Calculated properties

formula  space group  method  magnetic moment per atom [μ_B/atom]
RhRaF6  R-3m, rhombohedral  DFT (r2SCAN)  0.12
TiYSb  P4/nmm, tetragonal  DFT (r2SCAN)  0.00
VPu2Na3Se6  C2/m, monoclinic  DFT (r2SCAN)  1.00
EuCs2H4  I4/mmm, tetragonal  r2SCAN+rVV10  0.00